* Zn-doped m-Hf0.5Zr0.5O2 (P21/c), 6.25 cat% Zn, with 3.12% compensating O vacancies, no applied stress, one SQS realization with cell contents Hf15Zr15Zn2O62: r2SCAN (remark: not checked against measurements) shortest lattice parameter of the pseudocubic cell 5.142 angstrom, second-longest pseudocubic lattice parameter 5.186 angstrom, largest pseudocubic lattice parameter 5.309 angstrom
* amorphous In-Ga-Zn oxide (In:Ga:Zn = 1:1:4), O atom (neighbours Zn at 1.87 Å (which has 4 O), Zn at 1.94 Å (5 O), Zn at 2.03 Å (6 O), Ga at 2.04 Å (5 O)), defect-free, quenched sample 3, 1 eV broadening, energy scale calibrated to ZnO's measured peak: r2SCAN with a full core hole (remark: not checked against measurements; a learned potential made the glass) O K-edge absorption cross section at the 1st of 4 peaks 1.03 Mb, oxygen K-edge photoabsorption cross section at peak 2 of 4 1.00 Mb, peak absorption cross section σ_peak at the oxygen K edge (3rd peak out of 4) 0.64 Mb, maximum cross-section of the 4th of 4 peaks in the O K-edge absorption spectrum 0.47 Mb
* gaseous GeMe(NH2)3: PBE0-D3(BJ) dipole moment 1.16 D, E(HOMO) -6.80 eV, theoretical ΔE_HOMO-LUMO 6.35 eV, zero-point vibrational energy 301.5 kJ mol⁻¹, standard-state entropy at 298 K 379 J/(mol K), calculated harmonic wavenumber of the strongest IR absorption band 528 cm^-1
* tricarbonyl(1,3-cyclohexadiene)ruthenium adsorbed on dried amorphous SiO2, with strained, exposed Si and 1.4 free OH per nm², molecularly adsorbed at 0.69 per nm²: r2SCAN+rVV10 (remark: one small patch, and a learned potential made the glass; the surface is metastable, as it has a lower form) net atoms-in-molecules (Bader) charge on the adsorbate 0.01 e, change in vacuum level on adsorption -0.09 eV
* wurtzite GaN containing 16.7 at.% ytterbium relative to total cations, no applied stress, one SQS realization with cell contents Ga40Yb8N48: PBEsol (remark: the same calculation in r2SCAN+rVV10 missed its lab check) ε∞ perpendicular to c 6.15, extraordinary component of the high-frequency dielectric tensor, E ∥ c 6.31
* gaseous InH(NMe3), name: hydrido(trimethylamine)indium: ωB97M-V//ωB97X-D3(BJ) (remark: the ion is at best metastable) In 5p character of the excess-electron orbital in the fragmented anion 99 %, rms radius of the added electron's orbital after fragmentation of the anion 2.9 angstrom
* the gas-phase reaction SnH3(SiMe3) → SnH3 + SiMe3: a collision-limit estimate on CCSD(T)//PBE0-D3(BJ) (remark: not checked against measurements) upper limit of log10 k∞ (k∞ in s⁻¹) at 200 °C -13.5, upper limit of log10 k∞ (k∞ in s⁻¹) at 300 °C -8.0, upper limit of log10 k∞ (k∞ in s⁻¹) at 400 °C -4.1
* Y2Si2O7 with an amorphous structure, reaction Y-O + H2O → Y-OH + H-O of one molecule with one Y-O bond, at one 2.32 Å bond picked for a low transition state, with the attacked Y bonded to 8 O, and the leaving O to 1 Si and 2 Y at angles of 100° and 163° to the bond, at the transition state: r2SCAN+rVV10 (remark: a learned potential made the glass; other bonds change too; the attacked bond doesn't fully break) ν_imag (rest of the glass frozen) 345 cm^-1, r(Y_attacked–O_leaving) 2.50 angstrom, separation between the Y under attack and the incoming molecule's O 2.36 angstrom, d(O_molecule–H_transferred) 1.22 angstrom, r(leaving O···transferred H) 1.21 angstrom
* cubic diamond (C), complex of a substitutional N atom and a substitutional Si atom, lowest formation energy configuration for each q: DD-r2SCAN relaxation volume in charge state +1 with the Fermi level at the valence band maximum 8.3 Å^3, relaxation volume ΔV_rel of the +1 charge state, Fermi energy at the conduction band edge 9.2 Å^3, formation energy shift per percent of tensile biaxial (001) strain, q = +1, at EF = EV -434 meV/%, rate of change of the formation energy with uniaxial-stress tensile strain along [110], q = +1, Fermi energy at the valence band edge, lowest value over orientations -226 meV/%, maximum strain derivative of the defect formation energy over orientations, uniaxial tension along [110], charge state +1, Fermi level at the VBM -204 meV/%
* amorphous In-Ga-Zn-O (In:Ga:Zn = 2:3:1), In atom (bonded to 5 O; 2.76 Å from the defect) at interstitial H (charge -1; as a hydroxyl; nearest metals Ga at 2.5 Å, Ga at 2.7 Å, In at 2.8 Å, In at 3.0 Å and Ga at 3.2 Å): r2SCAN (remark: not checked against measurements; a learned potential made the glass; it may ionize in a larger cell; metals trap two of the electrons, and in HSE06 such forms are almost never as stable as charge +1; without the cell's charged background, about 0.2 eV higher per unit of positive charge; with the core hole its sign may differ) initial-state In 1s core-level shift (CLS) from the mean In binding energy in the defect-free film -0.30 eV, initial-state contribution to the In 1s binding energy shift, referenced to the same atom with no defect present -0.44 eV
* hydroxylated m-ZrO2(-111) with 4.5 × 10¹⁴ bridging OH/cm², reaction O-H* + HfCl4 → O-HfCl3* + HCl at a full inhibitor layer of butanal (bound by butanal + H* → C4H9O*; 3.0 per nm²), less one molecule per cell,, 10 Pa gas pressure, 1.33 nm² cell: transition-state theory on HSE06-D3(BJ)//r2SCAN+rVV10 (remark: not checked against measurements; from a constrained structure, not a true saddle; the true top may be higher; with estimated vibrations) common logarithm of the net per-site reaction rate in s⁻¹ at 150 °C, competition from other reactions ignored 0.6, common logarithm of the net per-site reaction rate in s⁻¹ at 250 °C, competition from other reactions ignored 3.4, common logarithm of the net per-site reaction rate in s⁻¹ at 350 °C, competition from other reactions ignored 4.1
* amorphous In-Ga-Zn oxide (In:Ga:Zn = 2:1:3), O atom (bonded to 3 In and 1 Zn; 3.89 Å from the defect) at an O vacancy holding two H (charge 0; as two H on metals; the missing O was bonded to 1 In and 2 Zn; nearest metals Zn at 2.2 Å, In at 2.2 Å, Zn at 2.4 Å, In at 2.9 Å and Zn at 3.2 Å): r2SCAN (remark: such values missed their lab check; a learned potential made the glass; the sign means little, as η is near 1) ¹⁷O QCC (C_Q) 2.50 MHz, ηQ 0.96
* reaction of adsorbed Al(CH3CH(CH2)CH3)3 with adsorbed RhCl(CO)2 to give adsorbed Al(CH3CH(CH2)CH3)3Cl and Rh(CO)2 on the Al/Rh-terminated (110) surface of RhAl: harmonic transition-state theory on optB88-vdW//rev-vdW-DF2 (remark: the same calculation in rev-vdW-DF2 missed its lab check on barriers; only an estimate, as no saddle converged) log10 of the forward rate coefficient in s⁻¹ per surface site at 200 °C, for unit coverages of the reactants 0.4, log10 of the forward rate coefficient in s⁻¹ per surface site at 300 °C, for unit coverages of the reactants 2.7, log10 of the forward rate coefficient in s⁻¹ per surface site at 400 °C, for unit coverages of the reactants 4.2, base-10 logarithm of the per-site reverse rate constant in s⁻¹ at 300 °C and unit coverages -1.8
* wurtzite Al0.67Sc0.33N in which Be replaces 2.08% of the cations and O replaces 2.08% of the anions, no applied stress, one SQS realization with cell contents Al31Sc16BeN47O: r2SCAN+rVV10 cell volume normalised by the number of cation sites 22.94 Å^3, ratio of lattice constants c/a 1.529, mean wurtzite internal parameter u 0.3946
* amorphous In-Ga-Zn-O (In:Ga:Zn = 1:1:2), In atom (bonded to 5 O; to 6 O without the defect; 2.53 Å from the defect) at an O vacancy holding one H (charge -1; as H on metal; the missing O was bonded to 1 In, 1 Ga and 2 Zn; nearest metals Zn at 1.9 Å, Zn at 1.9 Å, In at 2.5 Å, Ga at 2.9 Å and In at 3.4 Å): r2SCAN (remark: not checked against measurements; a learned potential made the glass; it may ionize in a larger cell; metals trap two of the electrons, and in HSE06 such forms are almost never as stable as charge +1; includes a lasting rearrangement of the glass; without the cell's charged background, about 0.2 eV higher per unit of positive charge; with the core hole its sign may differ) initial-state In 1s core-level shift (CLS) from the mean In binding energy in the defect-free film 0.13 eV, initial-state contribution to the In 1s binding energy shift, referenced to the same atom with no defect present 0.36 eV
* La-doped antipolar orthorhombic Pbca Hf0.5Zr0.5O2 with 6.25% La on the cation sites and 1.56% charge-compensating O vacancies on the O sites, no applied stress, one SQS realization with cell contents Hf15Zr15La2O63: r2SCAN (remark: not checked against measurements) shortest lattice parameter of the pseudocubic cell 5.055 angstrom, second-longest pseudocubic lattice parameter 5.125 angstrom, largest pseudocubic lattice parameter 5.279 angstrom
* reaction iPr-amd* → CH3CH(CH3)NC(CH2)NCH(CH3)CH3* + H* on Ni/Si-terminated NiSi(111), iPr-amd: N,N'-diisopropylacetamidinate: rev-vdW-DF2 (remark: not checked against measurements) ΔE of reaction with adsorbates at infinite separation 0.13 eV
* adsorbate-free Mo(110), C atom (in CH2; bonded to 2 H, and to 3 Mo of the surface) of the adsorbed product of the step Me* → CH2* + H* (earlier: Me is adsorbed alone), 0.89 nm⁻² coverage: r2SCAN ΔSCF on r2SCAN+rVV10 geometries (remark: not checked against measurements; the product may have lower forms) C 1s BE shift from C with 4 bonded H neighbors in CH4 vapor (WF of the adsorbate-free surface added) -2.87 eV, carbon 1s chemical shift (initial-state part, relative to carbon bonded to 4 H in CH4 vapour, after adding the work function of the surface without adsorbates) 1.88 eV, screening contribution to the C 1s binding energy shift with respect to C bound to 4 H in gaseous CH4, with the work function of the adsorbate-free surface added -4.75 eV
* otherwise hydrogen-covered 4H-SiC(000-1), reaction AlCl3(g) → AlCl2* + Cl* (dissociative adsorption) at two neighbouring top atoms (bare C and bare C), surface cell area 0.98 nm²: RPBE//r2SCAN+rVV10 (remark: not checked against measurements) pre-reaction adsorption energy, negative when bound -2.03 eV
* Rh atom dissolved interstitially in amorphous HfSiO4, net charge 0, mean of per-cell minimum-energy sites: PBEsol on r2SCAN geometries (remark: not checked against measurements; a learned potential made the glass) heat of solution relative to bulk Rh 3.04 eV, E_sol (ref. free Rh atom) -3.63 eV
* gaseous HfEt(NMe2), name: (dimethylamido)(ethyl)hafnium: r2SCAN-D4//ωB97X-D3(BJ) (remark: not checked against measurements; the spin-orbit correction may lower a closed shell slightly too much) VIE 6.06 eV, AIE (cation rearranges) 5.59 eV
* a single Cu adatom at a close-packed step, with W in every second site of its edge, of Cu(100): transition-state theory on PBEsol (remark: the same calculation in r2SCAN+rVV10 missed its lab check on barriers; the added element's arrangement is assumed; the prefactor is assumed, and may be tenfold off) Γex per path for step descent at 25 °C 1.1e+08 s⁻¹, Γex per path for step descent at 100 °C 9e+08 s⁻¹, Γex per path for step descent at 250 °C 9.8e+09 s⁻¹, Γex per path for step descent at 400 °C 3.7e+10 s⁻¹
* a-InGaO (In:Ga = 3:1), O atom (bonded to 4 In; 2.55 Å from the defect) at an O vacancy holding one H (charge +1; as H on metal; the missing O was bonded to 4 In; nearest metals In at 2.0 Å, In at 2.4 Å, In at 2.5 Å, In at 2.6 Å and In at 3.2 Å): HSE06 on r2SCAN geometries (remark: such values missed their lab check; a learned potential made the glass) ¹⁷O QCC (C_Q) 3.77 MHz
* single Si adatom on bare CoSi2(111), ending in a Si-Co-Si trilayer: transition-state theory on RPBE with r2SCAN+rVV10's prefactor (remark: the same calculation in r2SCAN+rVV10 missed its lab check on barriers) per-path rate constant for hopping in the lowest-barrier direction at 25 °C 34 s⁻¹, per-path rate constant for hopping in the lowest-barrier direction at 100 °C 6500 s⁻¹, per-path rate constant for hopping in the lowest-barrier direction at 250 °C 2.6e+06 s⁻¹, per-path rate constant for hopping in the lowest-barrier direction at 400 °C 7.3e+07 s⁻¹